DFT results

Compound; Symmetry; Theory; Remark; ⟨vF⟩ [10⁵ m/s]
IrAuAg2; Pmm2; LDA; doubtful; 4.051
AgSn; P3m1; PBE; -; 10.96
NiBNP; P-6m2; LDA; doubtful; 2.869
Co3Cu; Cmmm; WC; doubtful; 2.759